Computed values

lithium indium telluride (LiInTe2) (P-3m1, No. 164) / DFT-PBEsol (remark: without LO-TO splitting) / ω_max(Γ): 255 1/cm
HgY (Pm-3m, No. 221) / DFT-PBEsol / density of electronic states g(E) within roughly 0.2 eV on either side of the Fermi level: 1.173 states/eV per atom / mean Fermi speed: 3.191 10⁵ m/s / VRH shear modulus G: 28.45 GPa / isotropic Young's modulus in the Voigt–Reuss–Hill (VRH) scheme: 75.68 GPa / second-order elastic constant C11: 97.24 GPa / second-order elastic constant C12: 62.61 GPa
RuNiCuAl3 (P4mm) / MACE-MPA-0 (machine-learned potential) / K_0: 159 GPa
Ir2TiAl4 (R-3m, No. 166) / DFT-PBEsol / mean atomic volume: 15.2 Å3/atom
cadmium hafnate (CdHfO3) (Cmcm, No. 63) / DFT-HSE06 / softest optical mode frequency at q = 0 (negative if unstable): 42.49 1/cm
Ru3Al5 (I4mm, No. 107) / DFT-PBEsol / mean atomic volume: 13.9 Å3/atom
SrPdH2 (R-3m) / vdW-DF-cx / m_e*: 0.25 m0
La2AlGaO6 (R-3, No. 148) / MACE-MPA-0 (machine-learned potential) / formation energy from the elements: -3.15 eV/atom